1. trigonal ordered Mg0.5Zn0.5O (11-20) (space group P3m1), film thickness 8.2 Å: PBE+D3(BJ) (remark: doubtful: it includes the strain energy of another functional's geometry) specific surface energy 1.4 J m⁻²
2. monoclinic GeSi4C (010) (space group Cm), film thickness 7.2 Å: PET-MAD-S 1.6 (machine-learned potential) specific surface energy 1.4 J m⁻²
3. monoclinic ordered Hf0.5Ti0.5O2 (001) (space group P2_1), film thickness 15.1 Å: MS2 (remark: doubtful: it includes the strain energy of another functional's geometry) specific surface energy 2.6 J m⁻²
4. cubic KF (potassium fluoride) (space group Fm-3m), (110) slab, film thickness 3.8 Å: PBE+D3(BJ) (remark: doubtful: it includes the strain energy of another functional's geometry) specific surface energy 0.5 J m⁻²
5. CoNi2Al3 (space group P-3m1), (10-10) surface, 3.5 Å film: EAM (force field) specific surface energy 2.8 J m⁻²
6. zinc-blende BP (110), film thickness 20.8 Å: r2SCAN+D3(BJ) (remark: doubtful: it includes the strain energy of another functional's geometry) specific surface energy 2.4 J m⁻²
7. L12 Fe3Ni (space group Pm-3m), (111) surface, 8.0 Å film: PET-OMat-S (machine-learned potential) specific surface energy 2.1 J m⁻²
8. rock-salt NaCl (001) (space group Fm-3m), film thickness 14.0 Å: SCAN (remark: doubtful: it includes the strain energy of another functional's geometry) specific surface energy 0.2 J m⁻² [experimental value: surface energy 0.3 J/m² ((001) face, extrapolated to 0 K, cleavage or contact angle)]
9. Pb2SeTe (space group R-3m), (11-20) surface, 6.7 Å film: CHGNet 0.3.0 (machine-learned potential) specific surface energy 0.2 J m⁻²
10. wurtzite GaAs (space group P63mc), (10-10) surface, 3.4 Å film: RPBE+D3 (remark: doubtful: it includes the strain energy of another functional's geometry) specific surface energy 0.6 J m⁻² [experimental value: GaAs (F-43m): surface energy 0.73 J/m² (single crystal, (110) face, indentation bend fracture)]
11. hexagonal WN2 (tungsten nitride) (space group P6_3/mmc), (11-20) slab, film thickness 8.8 Å: RPBE (remark: doubtful: it includes the strain energy of another functional's geometry) specific surface energy 3.1 J m⁻²
12. Mo (space group Im-3m), (001) surface, 6.3 Å film: spline MEAM (force field) specific surface energy 2.9 J m⁻² [experimental value: Mo (bcc, Im-3m): mean surface energy 2.2 J/m²]
13. cubic Li (110) (space group Im-3m), film thickness 4.9 Å: DFT (PBE) specific surface energy 0.5 J m⁻²
14. orthorhombic Ga3N2As (100) (space group Imm2), film thickness 6.9 Å: DFT-LDA (remark: doubtful: it includes the strain energy of another functional's geometry) specific surface energy 1.0 J m⁻²
15. InAlP2 (space group R3m), (11-20) surface, 6.0 Å film: PET-OMAD-S (machine-learned potential) specific surface energy 0.8 J m⁻²
16. B4N2AsP (space group R3m), (11-20) surface, 5.9 Å film: DFT (PBE) specific surface energy -0.7 J m⁻²
17. tetragonal Zn3STe2 (100) (space group I-4m2), film thickness 6.3 Å: DFT-LDA specific surface energy 0.5 J m⁻²
18. fluorite-type CoSi2 (111) (space group Fm-3m), film thickness 12.4 Å: DFT (PBE) specific surface energy 1.4 J m⁻²
19. orthorhombic ordered NiSi0.5Ge0.5 (010) (space group Pmc2_1), film thickness 11.5 Å: PET-OMat-S (machine-learned potential) specific surface energy 1.8 J m⁻²
20. PbSb2O6-type CaSb2O6 (space group P-31m), (11-20) surface, 5.3 Å film: MACE-MPA-0 (machine-learned potential) specific surface energy 1.1 J m⁻²
21. VNbN2 (space group P-6m2), (11-20) surface, 7.1 Å film: PET-OMat-S (machine-learned potential) specific surface energy 2.6 J m⁻²
22. RbKBrI (space group P4/mmm), (110) surface, 14.1 Å film: PET-OMat-S (machine-learned potential) specific surface energy 0.1 J m⁻²
23. orthorhombic HInO2 (100) (space group Pmn2_1), film thickness 9.9 Å: DFT (PBEsol) specific surface energy 1.2 J m⁻²
24. rhombohedral Ga2Al2P3As (11-20) (space group R3m), film thickness 3.9 Å: DFT-LDA (remark: doubtful: it includes the strain energy of another functional's geometry) specific surface energy 0.8 J m⁻²